| Crystal | Space group | System | Method | Remark | Result | expt. |
|---|---|---|---|---|---|---|
| zinc blende beryllium sulfide | F-43m | under biaxial strain of -0.5% in the (111) plane | PBEsol | - | calculated band gap 2.88 eV | unstrained BeS (F-43m): band gap = 5.5 eV |
| Ca2ZnGa | Fm-3m | cell parameters taken from Ca2AuGa | PBEsol | without LO-TO splitting | highest optical phonon frequency at Γ 199 cm^-1 | - |
| Zn2SnTeSe3 | Cm | - | HISS+SOC | - | direction-averaged hole mass m_h (harmonic mean) 0.292 m_0; energy of mixing ΔE_mix (reference states: Zn2SnSe4 and Zn2SnTe4, both in space group P-42m) 10.88 meV atom⁻¹ | - |
| ordered Ti2Mo0.5W0.5Al3 | C2/m | - | PBEsol | - | D(E) averaged from about 0.4 eV below to about 0.4 eV above E_F 0.608 states/eV per atom; shear modulus (VRH average) 71.71 GPa; E_VRH 184.1 GPa; Poisson's ratio (Voigt–Reuss–Hill average) 0.283; speed of sound (longitudinal, polycrystalline) 6.452 km s⁻¹; shear sound speed (polycrystalline) 3.547 km s⁻¹ | - |
| chalcopyrite zinc tin nitride | - | -1% uniaxial strain parallel to [001] | r2SCAN | - | average lateral strain 0.405 % | - |
| Mn2CoGe | F-43m | - | HSE06 | - | calculated band gap 0.00 eV | - |
| MnMg3Se4 | P-42m | - | r2SCAN+rVV10 | - | net magnetization 0.00 μB/atom | - |
| GeSi4C | Cm | - | HSE06 | - | frequency of the lowest Γ-point optical mode (negative values denote imaginary frequencies) 112.6 cm^-1 | - |
| Li2H6PtO6 | P-3 | under biaxial strain of -0.75% in the (0001) plane | HSE06+D3 | without LO-TO splitting | highest optical phonon frequency at Γ 3679 cm^-1 | - |
| Si3Sb4 | P63/m | - | PET-OMat-S (machine-learned potential) | - | elastic tensor component C44 8.97 GPa; Poisson's ratio (Voigt–Reuss–Hill average) 0.376; speed of sound (longitudinal, polycrystalline) 3.372 km s⁻¹; shear sound speed (polycrystalline) 1.502 km s⁻¹; Debye temperature from elastic constants 157.4 K | - |
| LuGaNb2O8 | Cm | - | r2SCAN | - | ΔH_f -2.91 eV/atom | - |
| MgNiO2 | Pmmm | [001] axis strained by -4.5%, remaining dimensions unchanged | r2SCAN | - | net magnetization 0.00 μB/atom | - |